DFT results

formula & symmetry & case & method & remark & result & expt. \\
\hline
Hg6SSe2Te3 & #156 & V_{Se}^0 center (site 2 of 2), 36-atom cell & PBE0 & doubtful & net spin moment of the cell 0.500 μB; largest spin moment on one atom 0.103 μB & - \\
Si2CGe & #160 & - & PBE & - & density of states within about 0.2 eV of the Fermi level 0.225 states/eV per atom; mean Fermi velocity 6.762 10⁵ m/s & - \\
InGaScSb3 & #107 & Hg_{In} center, 1 in 5 & r²SCAN & - & substitution energy 0.6 eV & - \\
CoNiCu & #156 & - & EAM (force field) & without LO-TO splitting & highest zone-center phonon 271 cm⁻¹ & - \\
romarchite (SnO) & - & two-dimensional (2D) nanosheet, 4 layers & PBE+D3 & - & calculated smallest direct gap 1.791 eV & bulk SnO (P4/nmm): smallest direct gap 2.27 eV \\
2H-MoTe2 & #194 & - & rev-vdW-DF2 & - & electron effective mass 0.50 electron masses & - \\
In3Al2P2As3 & Cm & - & PBEsol & - & calculated smallest direct gap 0.814 eV & - \\
MgMnMo2N4 & P-3m1 & C substituting for N (next to 3 Mn and 3 Mo), 25% C & r²SCAN & - & lattice constant a 2.914 Å; lattice constant c 10.78 Å; mean distance from the doped site to its 6 nearest neighbours 2.132 Å; change in volume per atom -1.349 % & - \\